Calculated properties

elementary step CH3CH2OH(ad) → CH3CHOH(ad) + H(ad) on acac-modified Ir(111) (ligand density 3.1 nm⁻²), 1.61 nm² cell, acac: acetylacetonate | RPBE//rev-vdW-DF2 (remark: the layer has a lower arrangement that the search missed; the search may have missed a lower arrangement of the layer) | ETS relative to the gas-phase reactant: 2.17 eV
SiGe (F-43m) with a substitutional manganese concentration of 1.5×10²¹ cm⁻³ (6.25% of the silicon sublattice), chemically ordered alloy, periodic neutral impurities, r2SCAN lattice of the undoped host, spin-orbit coupling neglected | HSE06 on r2SCAN geometries (remark: not checked against measurements; unreliable, as the coarse k-mesh may polarize the carriers falsely; its carriers are neither clearly free nor bound) | CBM spin splitting (minority − majority): -0.134 eV
formation of V(SiH2ClO)Cl4 from VOCl3 and SiH2Cl2 via gas-phase addition | CCSD(T)//ωB97X-D3(BJ) (remark: not checked against measurements) | ΔH of reaction at 298 K: 80.5 kJ mol⁻¹
Zn2SnO4 (P4122) with Mo on 25% of the Sn sites (3.1×10²¹ cm⁻³), periodic array of neutral dopants, at the undoped r2SCAN lattice, no spin-orbit coupling | LAK on r2SCAN geometries (remark: not checked against measurements) | percentage contribution of molybdenum to the conduction band minimum (CBM): 16 % | CBM spin splitting (minority − majority): 0.071 eV
an adlayer of atomic N on Si/Ti-terminated Ti5Si3(0001), 1.44 nm² cell | optB88-vdW//rev-vdW-DF2 (remark: not checked against measurements; the program warned about an electronic state) | average formation energy per adsorbate at a coverage of 0.7 nm⁻², relative to gas-phase N2: -4.34 eV
Ga3AlP4 (P-43m), Pb on Al's site, an ordered alloy | DD-RSH-CAM | nearest-neighbour Pb–P distance, charge state +1: 2.54 Å | magnitude of the Pb displacement from its lattice site for defect charge +1: 0.00 Å | nearest-neighbour Pb–P distance, charge state -1: 2.69 Å | magnitude of the Pb displacement from its lattice site for defect charge -1: 0.33 Å
alpha-aluminium oxide (R-3c), As(O), total magnetic moment 1 μB for q = 0 and 0 μB for q = -1 | HSE06 (remark: such barriers missed their lab check, and real ones can be far lower) | Eb,n (classical, CC diagram, q = 0 before capture): 1.13 eV | Marcus barrier for electron capture in charge state 0: 1.14 eV
Mg_Zn–Mg_Zn pair at the 180° (21-30) domain wall in wurtzite ZnO, array of kinks spaced 2.5 cells apart on an IDB*, wall moves as the kinks move, defect of charge 0 with its members at (0.333, 0.667, 0) and (-0.667, -0.333, 0) of the non-polar parent cell, wall area 89 Å²/defect | PBEsol on r2SCAN+rVV10 geometries (remark: not checked against measurements) | maximum cumulative energy rise as the domain wall passes the defect, easier direction: 0.509 eV | Ea for domain-wall motion past the defect (overall, hard direction): 0.509 eV | pristine-wall migration barrier for the same area of wall: 0.482 eV